[Ti(C₅H₇NO₄)(OH)₂(H₂O)](aq), octahedral, singlet, ligand bound by 1 amine N and 2 carboxyl O; ligand, in any protonation state: L-glutamate by B3LYP-D4/C-PCM with 12 explicit outer waters → mean length of the Ti–O bonds to the ligand's carboxyl donors 2.015 angstrom, Ti–N(ligand amine) distance (mean) 2.266 angstrom, mean Ti–OH bond distance 1.811 angstrom, average titanium–water bond length 2.099 angstrom, number of hydrogen bonds donated to outer-sphere water molecules 4, number of solute–outer water hydrogen bonds with the solute as acceptor 6
[Ti(C₆H₆NO₆)(OH)(H₂O)](aq), octahedral, singlet, ligand bound by 1 amine N and 3 carboxyl O; ligand, in any protonation state: nitrilotriacetate by B3LYP-D4/C-PCM with 12 explicit outer waters → mean length of the Ti–O bonds to the ligand's carboxyl donors 1.959 angstrom, Ti–N(ligand amine) distance (mean) 2.356 angstrom, mean Ti–OH bond distance 1.749 angstrom, average titanium–water bond length 2.025 angstrom, number of hydrogen bonds donated to outer-sphere water molecules 3, number of solute–outer water hydrogen bonds with the solute as acceptor 5